First-principles data

1. CuEuO7P2 (P-1, #2): DFT (r2SCAN) NN P–O separation 1.49 angstrom, NN Cu–O separation 2.02 angstrom, NN Eu–O separation 2.39 angstrom